DFT results

| compound | symmetry | method | result | measured |
|---|---|---|---|---|
| triclinic MoAs₂₃Te₁₂Se₂₄ | P1, #1 | r2SCAN+rVV10 | shear modulus 19 GPa; modulus of elasticity 45 GPa | - |
| tetragonal PdZn₂O₄ | P4₁22, #91 | NEVPT2 | d–d excitation energy to the ³T_2(F) state of nickel(II) 1.23 eV; d–d excitation energy to the ³T_1(F) state of nickel(II) 2.07 eV; Ni²⁺ ³T_1(P) band position 3.62 eV | - |
| orthorhombic InCa₃As₃ | Pnma, #62 | HSE06 | calculated energy gap 1.4 eV | - |
| hexagonal MoTa₄C₅ | P6₃/mmc, #194 | r2SCAN | net magnetization 0.0 μ_B/atom | - |
| rhombohedral GeAs | R3m, #160 | r2SCAN | mass per unit volume 5.28 g/cc; signed distance to the hull of all other phases (positive above) 99 meV atom⁻¹; crystal binding energy relative to isolated atoms 3.34 eV atom⁻¹; total DOS at the Fermi energy 0.20 per eV per atom | GeAs (tetragonal high-pressure phase (distorted NaCl), quenched, I4mm): density = 6.1 g/cm³ (X-ray density) |
| tetragonal Ga₂Hg₆Se₉ | P-4n2, #118 | HSE06 | net magnetization 0.0 μ_B/atom | - |
| HfSiSe | I4/mmm | r2SCAN+rVV10 | bulk modulus B0 63 GPa | - |
| tetragonal BiGa₂CaBa₄ | I4/mcm, #140 | r2SCAN | largest atomic magnetic moment 0.14 Bohr magnetons; spontaneous magnetization 0.04 T; absolute DOS spin polarization at EF 98 % | - |